Computed values

monoclinic ZrO2, substitutional Cr on the Zr site, μ_tot(q = +1) = 1 μB, μ_tot(q = 0) = 2 μB; r2SCAN + one-dimensional multiphonon theory with HSE06 coupling (remark: the host also self-traps holes; from an extrapolated curve; such values missed their lab check badly, and real capture can be far faster); direct multiphonon hole capture cross-section at room temperature, charge state 0 4e-16 cm²